crystal & symmetry & method & heat of formation [eV/atom] \\
\hline
CsK$_2$Pd$_4$Sn$_2$ & No. 42 & GGA-PBEsol & -0.33 \\
Cu6Cd6Al5GeS18 & Pm & r²SCANh & -0.85 \\
Sc2GeSe & I41/amd & r²SCAN & -1.43 \\
ThTe$_3$O$_8$ & No. 206 & HSE & -1.70 \\